Computed values

r2SCAN predicts that Ga2AlAs3 (space group F222) (remark: doubtful: it includes the strain energy of another functional's geometry) has a ΔH_f of -0.01 eV/atom.

PBEsol gives In₂BAl₂P₅ (space group I-4m2) a ΔH_f of -0.20 eV/atom.

r2SCAN+rVV10 gives Hf₂ZrCrN₄ (space group Pmmm) (remark: doubtful: it includes the strain energy of another functional's geometry) a ΔH_f of -1.76 eV/atom.

HSE06 predicts that Pt5SnSb (space group P4/mmm) (remark: doubtful: it includes the strain energy of another functional's geometry) has a ΔH_f of -0.50 eV/atom.

r2SCAN predicts that Cd₃ZnS₂Te₂ (space group Pm) has a ΔH_f of -0.66 eV/atom.

PBEsol gives TiRuNi3Co3 (space group Amm2) a ΔH_f of 0.01 eV/atom.

r2SCAN gives C6H7NS3 (space group P21/m) (remark: doubtful: it includes the strain energy of another functional's geometry) a ΔH_f of -0.03 eV/atom.

r2SCAN predicts that TiRhP (space group Pnma) has a ΔH_f of -1.26 eV/atom.

RPA@r2SCAN gives Ti₄NiGaN₂ (space group P-6m2) a ΔH_f of -1.09 eV/atom.

LDA gives C₁₆H₄Cl₄N₄ (space group P-1) (remark: doubtful: it includes the strain energy of another functional's geometry) a ΔH_f of 0.07 eV/atom.

rMS-RPBEl gives RbY₂TlSe₄ (space group P-6m2) a ΔH_f of -1.57 eV/atom.

r2SCAN gives KLiAgAs (space group R3m) a ΔH_f of -0.48 eV/atom.